Computed values

With HSE06 hybrid DFT, we obtain for a neutral vanadium antisite on the titanium site (6-fold site) in Ti3VC2 (P63/mmc) (supercell size: 48 atoms, reference: pure elements) (remark: doubtful: it includes the strain energy of another functional's geometry) a defect formation enthalpy ΔH_f of -0.18 eV.